Computed values

Crystal & Case & Method & Al-Br distance (forming bond) [Å] & Al-Br Mayer bond order (forming bond) \\
\hline
saddle point for the gas-phase SiHBr$_{3}$ + AlH$_{3}$ → SiH$_{2}$Br$_{2}$ + AlH$_{2}$Br ligand-exchange reaction & singlet path & ωB97X-D3(BJ) & 2.38 & 0.72 \\
saddle point for the gas-phase SiBr$_{3}$CH$_{3}$ + Al(CH$_{3}$)$_{3}$ → SiBr$_{2}$(CH$_{3}$)$_{2}$ + Al(CH$_{3}$)$_{2}$Br ligand-exchange reaction & singlet path & ωB97X-D3(BJ) & 2.44 & 0.56 \\